DFT results

compound; space group; case; method; remark; result
Nb2WSi2; #127; -; DFT (LDA); -; theoretical band gap 0.0 eV
HfTi2VO8; Immm; (001) surface, 9.9 Å film; DFT (PBEsol); -; theoretical band gap 0.0 eV
CoB (cobalt monoboride); #141; (110) surface, 6.2 Å film; DFT (LDA); doubtful: it includes the strain energy of another functional's geometry; surface energy 2.8 J/m2
Ga8PAs6Sb; #6; neutral gallium vacancy (V_Ga) (site 3 of 8), 32-atom cell; DFT (r2SCAN); -; "mean outward shift of the defect site's first shell of neighbours -0.126 Å; largest shift of a host atom 0.166 Å"
CdTe; Pnma; (001) surface, 15.3 Å film; hybrid DFT (HSE06); -; surface energy 0.1 J/m2
AuBi2F12; #2; -; rVV10; -; volume 15 Å³/atom
La2PbTiO6; #146; bismuth atom occupying a lead lattice site (Bi_Pb), 1 in 4; r2SCAN0; -; "theoretical gap between filled and empty levels 2.780 eV; net spin moment of the cell 1 μB; largest spin moment on one atom 0.176 μB"
NaCu2H2Se2O10; C2/m; neutral O vacancy (site 1 of 4), 34-atom cell; revPBE0; doubtful: a hybrid seldom loses a moment, so this one has probably kept a false state from its start; "theoretical widest gap near the Fermi level 1.203 eV; theoretical gap between filled and empty levels 1.203 eV; net spin moment of the cell 0.000 μB; largest spin moment on one atom 0.501 μB"
RuCo3Si8; #69; gold atom occupying a cobalt lattice site (Au_Co) (site 2 of 2), 1 in 6; DFT (PBEsol); -; substitution energy 1.5 eV
HfCoIn5; #123; neutral indium vacancy (V_In) (12-fold site), 28-atom cell; DFT (r2SCAN); -; "mean outward shift of the defect site's first shell of neighbours -0.068 Å; largest shift of a host atom 0.162 Å"
La3Pd4Zn4; #12; germanium atom occupying a zinc lattice site (Ge_Zn), 1 in 12; hybrid DFT (HSE06); -; density of states within about 0.4 eV of the Fermi level 0.444 states/eV per atom
Mg3YCu3; #176; (0001) surface, 6.5 Å film; hybrid DFT (HSE06); doubtful; density of states within about 0.2 eV of the Fermi level 0.341 states/eV per atom